DFT results

| Crystal | Case | Functional | Remark | Result |
|---|---|---|---|---|
| free-standing (-111) slab of monoclinic (P21/c) HfO2 with 5 cation layers | with 5 H2O taken up on each face per 44 Å² cell | r2SCAN+rVV10 | not checked against measurements; some molecules are loosely bound and turn easily; sensitive to the arrangement of H | absolute vacuum-level difference between the two surfaces 0.00 eV; change in ionization potential relative to the bare film (from the bulk VBM, averaged over both surfaces) -0.73 eV |
| vacuum-separated Hf0.5Zr0.5O2 (110) slab containing 6 cation planes and constructed from the tetragonal structure (space group P42/nmc) | indexed on a 3.6 × 3.6 × 5.2 Å cell, Hf and Zr in alternate planes, with 1 NH3 taken up on each face per 26 Å² cell | r2SCAN+rVV10 | not checked against measurements; it may have no barrier to the lower form; sensitive to the arrangement of H; only metastable | absolute vacuum-level difference between the two surfaces 0.00 eV; change in ionization potential relative to the bare film (from the bulk VBM, averaged over both surfaces) -1.46 eV |
| free-standing (001) slab of monoclinic (P21/c) ZrO2 with 6 cation layers | with 2 × (O replaced by NH) on each face per 27 Å² cell | r2SCAN+rVV10 | not checked against measurements; sensitive to the arrangement of H | absolute vacuum-level difference between the two surfaces 0.00 eV; change in ionization potential relative to the bare film (from the bulk VBM, averaged over both surfaces) -1.72 eV |
| unsupported slab model of β-Ga2O3(010) built from 10 cation layers of the C2/m crystal | indexed on a 12.2 × 3.0 × 5.8 Å cell, with 2 H2O taken up on each face per 69 Å² cell | PBEsol on r2SCAN+rVV10 geometries | not checked against measurements; sensitive to the arrangement of H | absolute vacuum-level difference between the two surfaces 0.00 eV |
| free-standing (001)-oriented anatase TiO2 film (I41/amd, 6 cation layers thick) | 2×2 cell, with 1 NH3 taken up on each face per 57 Å² cell | LDA on r2SCAN+rVV10 geometries | not checked against measurements; sensitive to the arrangement of H | absolute vacuum-level difference between the two surfaces 0.00 eV |
| isolated GaN(10-10) slab of 6 cation planes built from the P6_3mc wurtzite phase | 2×1 cell, with 1 H2O taken up on each face per 33 Å² cell | LDA on r2SCAN+rVV10 geometries | not checked against measurements; sensitive to the arrangement of H | absolute vacuum-level difference between the two surfaces 0.00 eV |